DFT results

According to r2SCAN+rVV10, the Fe monomer at an A step (square microfacet) on Ir(111) (remark: this method missed its lab check on barriers) has an Ea for hopping on the upper terrace of 0.252 eV, a diffusion barrier for hopping along the lower step edge of 0.781 eV, a descent saddle-point energy for the hop mechanism, relative to the upper-edge adsorption site of 0.459 eV, an Ehrlich–Schwoebel barrier for hopping (step-descent saddle energy minus terrace saddle energy) of 0.253 eV, an activation energy for step descent via the exchange mechanism, starting at the upper edge of 0.857 eV and a ΔEES for the exchange mechanism, ETS(descent) − ETS(terrace) of 0.651 eV.